DFT results

amorphous oxide with a metal composition of In:Ga:Zn = 3:1:2, Ga atom (bonded to 4 O; 3.65 Å from the defect) at an O vacancy (charge +2; the missing O was bonded to 1 In, 1 Ga and 2 Zn; nearest metals Ga at 1.9 Å, In at 2.4 Å, Zn at 2.4 Å, Zn at 2.9 Å and Zn at 3.0 Å)
functional: HSE06 on r2SCAN geometries
remark: such values missed their lab check; a learned potential made the glass; includes a lasting rearrangement of the glass; the sign means little, as η is near 1
quadrupole coupling C_Q of ⁷¹Ga: 30.5 MHz